DFT results

| crystal | symmetry | functional | hole density-of-states effective mass [mₑ] | valence band effective density of states N<sub>v</sub> at room temperature [cm^-3] | valence-band separation E<sub>v1</sub> − E<sub>v2</sub> [eV] |
|---|---|---|---|---|---|
| SnN<sub>2</sub>S<sub>2</sub> | C2/m | r2SCAN+rVV10 | 5.7 | 3.4e+20 | 0.05 |